DFT results

Ag₄Mn₃O₈ (P4₁2₁2, #92), temperature: 300
functional: Boltzmann equation in PBEsol
PBEsol-BTE average phonon linewidth normalized by frequency at room temperature: 4.05 %
ratio of off-diagonal to total phonon thermal conductivity at room temperature in a PBEsol BTE calculation: 60.36 %